Computed values

At the r2SCAN+rVV10 level, Na2ZrSn2O7 (P-1) shows a heat of formation of -2.31 eV atom⁻¹.